crystal  space group  case  method  result
MgCl2  P4_2/mnm, tetragonal  -  r²SCAN  wavenumber of the lowest-lying optical phonon at the Brillouin zone centre (negative if imaginary) 25.46 cm^-1
C15 NbCr2  Fd-3m  +2.4% uniaxial strain along [110]  GGA-PBEsol  wavenumber of the lowest-lying optical phonon at the Brillouin zone centre (negative if imaginary) 186.9 cm^-1
Hg3CdS2Se2  Cmm2  -  Stillinger-Weber (force field)  wavenumber of the lowest-lying optical phonon at the Brillouin zone centre (negative if imaginary) 69.36 cm^-1
CO2  Pna2_1, orthorhombic  -  r²SCAN  wavenumber of the lowest-lying optical phonon at the Brillouin zone centre (negative if imaginary) 278.6 cm^-1; directionally averaged lattice thermal conductivity κ_L at 300 K 75.92 W/m·K; average lattice thermal conductivity of the isotopically pure crystal at 300 K 76.19 W/m·K